DFT results

Al(CH3CH(CH3)O)(CH3) adspecies on (110)-oriented, aluminum-terminated gamma TiAl by rev-vdW-DF2 -> smallest bond length between Al of the adsorbate and Ti of the surface 2.71 Å, nearest-neighbour distance from adsorbate Al to surface Al 2.77 Å, smallest bond length between O of the adsorbate and Al of the surface 1.87 Å, intra-adsorbate Al–C bond length 1.98 Å, C-C bond length of the adsorbed species 1.52 Å, intra-adsorbate Al–O bond length 1.88 Å
surface-bound Al(CH3)ClF on aluminum-terminated Al3Ti(110) by rev-vdW-DF2 -> smallest bond length between Al of the adsorbate and Ti of the surface 2.83 Å, nearest-neighbour distance from adsorbate Al to surface Al 2.86 Å, smallest bond length between Cl of the adsorbate and Al of the surface 2.36 Å, smallest bond length between F of the adsorbate and Al of the surface 1.87 Å, intra-adsorbate Al–C bond length 1.97 Å, intra-adsorbate C–H bond length 1.10 Å